DFT results

| Crystal | System | Theory | Remark | Log10 of the net rate per site in s⁻¹, ignoring competing reactions (150 °C) | Log10 of the net rate per site in s⁻¹, ignoring competing reactions (250 °C) | Log10 of the net rate per site in s⁻¹, ignoring competing reactions (350 °C) |
|---|---|---|---|---|---|---|
| a-SiO2 with a surface OH coverage of 4.1 per nm² | reaction O-[C3H9Si]* + Hf(OiPr)4 → O-Hf(OiPr)3* + [C3H9Si]OiPr (Hf(OiPr)4 = tetraisopropoxohafnium) at a full inhibitor layer of (dimethylamino)trimethylsilane (bound by SiMe3(NMe2) + H* → SiC3H9* + C2H7N; 2.8 per nm²), 1.45 nm² periodic slab, gas held at 10 Pa | transition-state theory on HSE06-D3(BJ)//r²SCAN+rVV10 | not checked against measurements; an unconfirmed saddle; one patch of a glass that a learned potential made; the separated products may be too high; the slab has a lower form; with estimated vibrations | -24.8 | -21.3 | -18.9 |
| clean Ru(0001) | reaction AlMe3 → AlMe2* + Me* (AlMe3 = trimethylaluminium) at a full inhibitor layer of bis(dimethylamino)dimethylsilane (bound by SiMe2(NMe2)2 → SiC6H17N2* + ½ H2; 1.9 per nm²), 1.57 nm² periodic slab, gas held at 10 Pa | transition-state theory on optB88-vdW//r²SCAN+rVV10 | not checked against measurements; from a constrained structure, not a true saddle; the inhibitors move aside, over an unknown barrier; the product can fall back, so it assumes a further step that takes 1 s; the top may be a constrained point on the way into the layer; with estimated vibrations | -4.7 | -6.5 | -7.7 |